DFT results

N-vacancy center plus extra F in the near-interface region of the Si3N4/Si(001) structure, 2.1 Å into the amorphous Si3N4 from interface 1 by HSE06 (remark: one site in one model; the defect moves or rebonds away from this site) -> net spin moment (charge state 0) 0.00 μB, length of the F atom's shortest bond, to Si (charge state 0) 1.603 Å, intrinsic atomic orbital (IAO) charge of the F atom (charge state 0) -0.53 e
single oxygen vacancy flanked by 2 N that substitute for 2 O, near the interface of amorphous SiO2 on amorphous InGaZnO4, 1.6 Å into the amorphous SiO2 from interface 1 by HSE06 (remark: one site in one model) -> net spin moment (charge state +4) 0.00 μB
interstitial C near the interface between nitrided SiO2 and the polar faces of 4H-SiC, 0.6 Å into the amorphous SiO2 from interface 2, the C face, (000-1), of 4H-SiC against nitrided SiO2, bonded to 1 C + 3 Si at charge +2, bonded to 1 C + 2 Si at charge -4 by HSE06 (remark: one site in one model) -> net spin moment (charge state 0) 0.00 μB, length of the C atom's shortest bond, to O (charge state 0) 1.220 Å, intrinsic atomic orbital (IAO) charge of the C atom (charge state 0) 0.05 e
V_O–F complex near the Al2O3/GaN(0001) interface, 1.1 Å into the amorphous Al2O3 from interface 1, the Ga face, (0001), of GaN against Al2O3 by HSE06 (remark: one site in one model; its depth differs with its charge) -> net spin moment (charge state -1) 0.00 μB, length of the F atom's shortest bond, to Al (charge state -1) 1.817 Å, intrinsic atomic orbital (IAO) charge of the F atom (charge state -1) -0.48 e
an O vacancy near the interface of orthorhombic HfO2(100) on amorphous SiO2, 0.6 Å into the amorphous SiO2 from interface 1, at a site bonded to 1 Hf + 1 Si by HSE06 (remark: one site in one model) -> net spin moment (charge state +2) 0.00 μB, shortest distance across the vacancy, Si-Hf (charge state +2) 5.69 Å
2H-MoTe2 (monolayer, free-standing), defect: NH2_Te by HSE06 (remark: the spin is unsure; may be a broken-symmetry spin state; such sites, shapes and spins missed their lab check) -> net spin moment (charge -2) 1 μB
one H atom on freestanding O-doped porous graphene (one C₆ ring removed, O substituting for the 6 rim atoms), where it lands by HSE06-D3(BJ) on r2SCAN+rVV10 geometries -> net spin moment 1 μB
S on As's site in free-standing monolayer arsenene (buckled honeycomb) by HSE06 (remark: such sites, shapes and spins missed their lab check) -> net spin moment (charge -1) 0.0 μB, distance from the S atom to its nearest neighbour, As (charge -1) 2.27 Å, Bader charge of the S atom (charge -1) -0.63 e
an O vacancy with added NH near the interface of amorphous SiO2 on β-Ga2O3(-201), 1.0 Å into the β-Ga2O3 from interface 1 by HSE06 (remark: one site in one model; the passivant doesn't stay bonded at the defect) -> net spin moment (charge state +6) 0.00 μB
In vacancy near the In-terminated InAs(001)/HfO2 interface, 1.0 Å into the InAs from interface 2, the lower cation-terminated (001) face of InAs against HfO2, at a site bonded to 2 As + 2 O by HSE06 (remark: one site in one model) -> net spin moment (charge state -2) 1 μB, shortest distance across the vacancy, O-As (charge state -2) 2.83 Å, largest Hirshfeld spin of one atom, on As (charge state -2) 0.66 μB
interstitial H near the Al2SiO5/GaN(0001) interface, 5.0 Å into the amorphous Al2SiO5 from interface 1, the Ga face, (0001), of GaN against Al2SiO5, bonded to 1 O at charge +1, bonded to 1 Si at charge -1 by HSE06 (remark: one site in one model; the H stays a proton, with its electrons on the stack's own atoms) -> net spin moment (charge state 0) 1 μB, length of the H atom's shortest bond, to O (charge state 0) 1.038 Å, intrinsic atomic orbital (IAO) charge of the H atom (charge state 0) 0.30 e, largest Hirshfeld spin of one atom, on Si (charge state 0) 0.38 μB
interstitial O near the monoclinic ZrO2(001)/amorphous SiO2 interface, 2.4 Å into the monoclinic ZrO2 from interface 1, bonded to 1 O at charge +2, bonded to 1 Si + 1 Zr at charge -2 by HSE06 (remark: one site in one model; the defect moves or rebonds away from this site) -> net spin moment (charge state 0) 0.00 μB, length of the O atom's shortest bond, to Si (charge state 0) 1.586 Å, intrinsic atomic orbital (IAO) charge of the O atom (charge state 0) -0.89 e
C on Ga's site with added H near the interface of Al2O3 on cation-terminated In0.5Ga0.5As(001), 2.9 Å into the In0.5Ga0.5As from interface 1, the upper cation-terminated (001) face of In0.5Ga0.5As against Al2O3 by HSE06 (remark: one site in one model) -> net spin moment (charge state +1) 1 μB, largest Hirshfeld spin of one atom, on As (charge state +1) 0.60 μB
substitutional nitrogen (N_O) with additional hydrogen near the a-Al2O3/a-InGaZnO4 heterointerface, 0.6 Å into the amorphous InGaZnO4 from interface 2 by HSE06 (remark: one site in one model; the passivant doesn't stay bonded at the defect) -> net spin moment (charge state +3) 1 μB, largest Hirshfeld spin of one atom, on N (charge state +3) 0.63 μB
O vacancy with added H near the amorphous La2O3/amorphous SiO2 interface, 1.8 Å into the amorphous La2O3 from interface 1 by HSE06 (remark: one site in one model; the passivant doesn't stay bonded at the defect) -> net spin moment (charge state +2) 1 μB, length of the H atom's shortest bond, to O (charge state +2) 0.977 Å, intrinsic atomic orbital (IAO) charge of the H atom (charge state +2) 0.36 e, largest Hirshfeld spin of one atom, on La (charge state +2) 0.34 μB
O interstitial near the amorphous ZrO2/amorphous Al2O3 interface, 0.2 Å into the amorphous Al2O3 from interface 2, bonded to 1 Al + 1 O + 2 Zr at charge 0, bonded to 2 Al + 1 Zr at charge -2 by HSE06 (remark: one site in one model) -> net spin moment (charge state 0) 0.00 μB, length of the O atom's shortest bond, to O (charge state 0) 1.443 Å, intrinsic atomic orbital (IAO) charge of the O atom (charge state 0) -0.42 e
O interstitial close to the Ge(001)/Al2O3 interface, 1.5 Å into the Ge from interface 2, the lower (001) face of Ge against Al2O3, bonded to 2 Ge at charge 0, bonded to 1 Al + 2 Ge at charge -2 by HSE06 (remark: one site in one model) -> net spin moment (charge state -2) 0.00 μB, length of the O atom's shortest bond, to Ge (charge state -2) 1.809 Å, intrinsic atomic orbital (IAO) charge of the O atom (charge state -2) -0.83 e
SiO2 on Si(110), Si dangling bond (backed by three Si, a centre of the Pb family) with added F near the interface, 0.9 Å into the Si from interface 2 by HSE06 (remark: one site in one model) -> net spin moment (charge state 0) 0.00 μB, length of the F atom's shortest bond, to Si (charge state 0) 1.617 Å, intrinsic atomic orbital (IAO) charge of the F atom (charge state 0) -0.54 e
added Y atom in a-Si:H (H content 10 at.%), charge +2, mean over cells' lowest sites by r2SCAN (remark: a learned potential made the glass; charge or spin leaves the guest in some cells) -> net spin moment 1 μB
regular Zn atom (as a self-trapping site) near the interface of amorphous HfO2 on amorphous InGaZn4O7, 4.4 Å into the amorphous InGaZn4O7 from interface 2, at a site bonded to 4 O by HSE06 (remark: one site in one model) -> net spin moment (charge state 0) 0.00 μB
an N vacancy with added F near the interface of Si3N4 on the polar faces of Al0.25Ga0.75N, 3.9 Å into the Al0.25Ga0.75N from interface 1, the metal face, (0001), of Al0.25Ga0.75N against Si3N4 by HSE06 (remark: one site in one model) -> net spin moment (charge state +2) 0.00 μB, length of the F atom's shortest bond, to Ga (charge state +2) 2.156 Å, intrinsic atomic orbital (IAO) charge of the F atom (charge state +2) -0.44 e
V_Si near the Al2O3/Si(001) interface, 8.6 Å into the Si from interface 1, the upper (001) face of Si against Al2O3, at a site bonded to 4 Si by HSE06 (remark: one site in one model) -> net spin moment (charge state +1) 1 μB, shortest distance across the vacancy, Si-Si (charge state +1) 2.94 Å, largest Hirshfeld spin of one atom, on Si (charge state +1) 0.47 μB
substitutional defect Re_In in an unsupported InSe sheet one monolayer thick by HSE06 (remark: such sites, shapes and spins missed their lab check) -> net spin moment (charge +2) 2 μB, distance from the Re atom to its nearest neighbour, Se (charge +2) 2.32 Å, Bader charge of the Re atom (charge +2) 0.68 e, net spin moment (charge +1) 3 μB, distance from the Re atom to its nearest neighbour, Se (charge +1) 2.39 Å, Bader charge of the Re atom (charge +1) 0.64 e
one S atom on free-standing monolayer h-BN with a four-atom hole (one N and its three neighbours) whose 6 rim atoms are replaced by O, where it lands by HSE06-D3(BJ) on r2SCAN+rVV10 geometries -> net spin moment 2 μB, calculated gap between the filled and empty levels at Γ (in a periodic sheet of 68 atoms) 2.28 eV
O vacancy near the a-Al2O3/monolayer-WSe2 interface, 4.3 Å into the amorphous Al2O3 from interface 2, at a site bonded to 3 Al by HSE06+D3(BJ) (remark: one site in one model) -> net spin moment (charge state 0) 0.00 μB, shortest distance across the vacancy, Al-Al (charge state 0) 2.62 Å
C at an interstitial site near the interface between (0001)-oriented 4H-SiC and its Al2O3 overlayer, 5.4 Å into the 4H-SiC from interface 2, the C face, (000-1), of 4H-SiC against Al2O3, bonded to 1 C + 2 Si at charge +2, bonded to 4 Si at charge -2 by HSE06 (remark: one site in one model; its depth differs with its charge) -> net spin moment (charge state +2) 0.00 μB, length of the C atom's shortest bond, to C (charge state +2) 1.257 Å, intrinsic atomic orbital (IAO) charge of the C atom (charge state +2) -0.34 e
O vacancy near the interface of SiO2 on Si3N4 (model 2), 4.2 Å into the amorphous SiO2 from interface 1, at a site bonded to 2 Si by HSE06 (remark: one site in one model) -> net spin moment (charge state 0) 0.00 μB, shortest distance across the vacancy, Si-Si (charge state 0) 2.42 Å
N interstitial near the amorphous HfO2/amorphous In3GaZn2O8 interface, 0.6 Å into the amorphous In3GaZn2O8 from interface 2, bonded to 2 O at charge +3, bonded to 2 Hf + 1 In + 1 O at charge -1 by HSE06 (remark: one site in one model) -> net spin moment (charge state -1) 0.00 μB, length of the N atom's shortest bond, to O (charge state -1) 1.473 Å, intrinsic atomic orbital (IAO) charge of the N atom (charge state -1) -0.58 e
H_i near the interfaces of Hf0.5Zr0.5O2 with a SiO2 interlayer on Si(001), 0.7 Å into the amorphous SiO2 from interface 1, the upper (001) face of Si against SiO2, bonded to 2 Si at charge +1, bonded to 1 Si at charge -1 by HSE06 (remark: one site in one model; its rebonding leaves an atom further out short of a bond) -> net spin moment (charge state 0) 1 μB, length of the H atom's shortest bond, to Si (charge state 0) 1.482 Å, intrinsic atomic orbital (IAO) charge of the H atom (charge state 0) -0.18 e, largest Hirshfeld spin of one atom, on Si (charge state 0) 0.51 μB
Ga vacancy near the pseudomorphic Al0.5Ga0.5N/GaN(0001) interface, 6.2 Å into the GaN from interface 1, the Ga face, (0001), of GaN against Al0.5Ga0.5N, at a site bonded to 4 N by HSE06 (remark: one site in one model; a broken-symmetry spin state) -> net spin moment (charge state +1) 0.00 μB, shortest distance across the vacancy, N-N (charge state +1) 3.60 Å, largest Hirshfeld spin of one atom, on N (charge state +1) 0.76 μB
N dangling bond (backed by three Ga) with added OH near the interface of Si3N4 on the polar faces of GaN, 1.0 Å into the GaN from interface 2, the N face, (000-1), of GaN against Si3N4 by HSE06 (remark: one site in one model; its depth differs with its charge) -> net spin moment (charge state 0) 0.00 μB
isolated F atom on unsupported monolayer WSe2 (1H phase) with one upper-surface Se vacancy, at the transition state for passing through by RPBE-D3(0) on r2SCAN+rVV10 geometries (remark: bonds of the sheet break open) -> net spin moment 1 μB